Compound	Method	Interface separation energy [J m⁻²]	Shortest interatomic distance across the interface [angstrom]	Interfacial dipole shift [eV]
Cmc2_1 SrBi2Ta2O9(100)/P-3m1 BaMg2As2(0001) interface	r2SCAN+rVV10	1.40	1.96	1.14